Within r2SCAN+rVV10, C17H15ClO2S (space group #2) is found to have a computed minimum direct energy gap of 3.54 eV.